Computed values

| compound | symmetry | system | method | remark | result | observed |
|---|---|---|---|---|---|---|
| GaIn3AsPSb2 | Cm, No. 8 | - | r2SCAN | - | highest zone-centre vibration of the computed cell 329.8 cm⁻¹; energy of mixing from In3GaAs2Sb2 and In3GaP2Sb2 in the Cm structure -0.762 meV/atom | - |
| Sc2InP | C2/m | - | PET-OMat-S (machine-learned potential) | - | highest zone-centre vibration of the computed cell 354.6 cm⁻¹ | - |
| Mn6AlGa2Si3 | Immm | - | r2SCAN | doubtful | highest zone-centre vibration of the computed cell 370.3 cm⁻¹; energy of mixing from Mn2AlSi and Mn2GaSi in the I4/mmm structure -0.497 meV/atom | - |
| AgNb2Cl12 | P-1, No. 2 | - | HSE06+D3(BJ) | - | highest zone-centre vibration of the computed cell 425.4 cm⁻¹ | - |
| InAlO2 | I4mm, No. 107 | - | HSE06 | - | highest zone-centre vibration of the computed cell 712.4 cm⁻¹; energy of mixing from InO and AlO in the I4/mmm structure -24.18 meV/atom | - |
| CdMg3Ti8 | C2/m, No. 12 | - | HSE06 | - | highest zone-centre vibration of the computed cell 334.1 cm⁻¹; energy of mixing from Ti2Mg and Ti2Cd in the I4/mmm structure -10.88 meV/atom | - |
| ZnMg3Te4 | P-43m, No. 215 | - | PBEsol | - | highest zone-centre vibration of the computed cell 272.4 cm⁻¹; energy of mixing from ZnTe and MgTe in the F-43m structure 13.41 meV/atom | - |
| LiScI4 | P2/m | - | r2SCAN+D3(BJ) | - | highest zone-centre vibration of the computed cell 282.3 cm⁻¹ | - |
| InRbCsBr5 | Pmmm, No. 47 | - | PBEsol | - | highest zone-centre vibration of the computed cell 194.5 cm⁻¹ | - |
| Ca3GeO | Imma, No. 74 | - | r2SCAN | - | highest zone-centre vibration of the computed cell 389.0 cm⁻¹ | - |
| LiLaCoCu | C2 | - | PET-OMat-S (machine-learned potential) | - | highest zone-centre vibration of the computed cell 309.3 cm⁻¹ | - |
| zinc titanium nitride | P3m1, No. 156 | - | r2SCAN | - | highest zone-centre vibration of the computed cell 711.6 cm⁻¹ | - |
| Sn2CdMgSr | F222, No. 22 | - | PET-MAD-S 1.6 (machine-learned potential) | - | highest zone-centre vibration of the computed cell 226.7 cm⁻¹ | - |
| Rb4HI3 | Cmmm | - | r2SCAN | - | highest zone-centre vibration of the computed cell 361.8 cm⁻¹ | - |
| ZnGa2SiAs2P2 | Fmm2 | - | HISS | - | highest zone-centre vibration of the computed cell 479.8 cm⁻¹; energy of mixing from ZnGa2SiAs4 and ZnGa2SiP4 in the I-42m structure 8.712 meV/atom | - |
| In2NaKIBr3 | Pm, No. 6 | - | HSE06 | - | highest zone-centre vibration of the computed cell 135.8 cm⁻¹; energy of mixing from KNaIn2I4 and KNaIn2Br4 in the P2/m structure 1.337 meV/atom | - |
| Cs6H4IBr | C2/m, No. 12 | - | r2SCAN | - | highest zone-centre vibration of the computed cell 631.4 cm⁻¹; energy of mixing from Cs3H2Br and Cs3H2I in the P-3m1 structure 2.368 meV/atom | - |
| nickel oxide | R-3m, No. 166 | -3% uniaxial strain along [1-100], other dimensions held | HSE06 | - | highest zone-centre vibration of the computed cell 577.9 cm⁻¹; largest spin moment on one atom 1.690 μB; energy relative to the unstrained cell 9.569 meV/atom; uniaxial stress, positive in tension -11.48 GPa | unstrained NiO (rhombohedral, R-3m): ordered moment = 2 μB (for Ni, neutron diffraction) |
| cubic BaZrO3 | Pm-3m | - | PBEsol | - | highest zone-centre vibration of the computed cell 800.4 cm⁻¹ | - |
| Co2MoTi3 | P4/mmm, No. 123 | - | EAM (force field) | - | highest zone-centre vibration of the computed cell 294.9 cm⁻¹ | - |
| HgInSbS | Cm | - | r2SCAN | - | highest zone-centre vibration of the computed cell 289.6 cm⁻¹ | - |
| iron thiogallate | C2/m, No. 12 | - | rVV10 | - | highest zone-centre vibration of the computed cell 415.6 cm⁻¹ | - |
| Zn5MgS2Se2Te2 | P1, No. 1 | - | PBEsol | - | highest zone-centre vibration of the computed cell 354.1 cm⁻¹; energy of mixing from Zn3SSeTe and Mg3SSeTe in the Cm structure 18.12 meV/atom | - |
| CoZr2 | I4/mcm, No. 140 | - | MACE-MPA-0 (machine-learned potential) | - | highest zone-centre vibration of the computed cell 178.3 cm⁻¹ | - |
| FePdSrGe2 | F222, No. 22 | - | r2SCAN | doubtful | highest zone-centre vibration of the computed cell 220.1 cm⁻¹ | - |
| PbAsO2I | Cmcm, No. 63 | - | r2SCAN | - | highest zone-centre vibration of the computed cell 586.3 cm⁻¹ | - |
| Mg4S2SeTe | Cm | - | MACE-MPA-0 (machine-learned potential) | - | highest zone-centre vibration of the computed cell 303.2 cm⁻¹ | - |
| PdRb2F2I2 | Pmm2, No. 25 | - | r2SCAN | - | highest zone-centre vibration of the computed cell 386.8 cm⁻¹ | - |
| BaSrTi2N4 | I-4 | - | PBEsol | - | highest zone-centre vibration of the computed cell 827.9 cm⁻¹; energy of mixing from BaTiN2 and SrTiN2 in the I-42d structure 12.57 meV/atom | - |
| stannite CdAg2GeSe4 | - | - | PBEsol | - | highest zone-centre vibration of the computed cell 260.8 cm⁻¹ | - |
| BiRbFr2H5F | I4mm, No. 107 | - | PET-MAD-S 1.6 (machine-learned potential) | - | highest zone-centre vibration of the computed cell 1466 cm⁻¹ | - |
| LiO | Immm | - | PBEsol | - | highest zone-centre vibration of the computed cell 911.1 cm⁻¹ | - |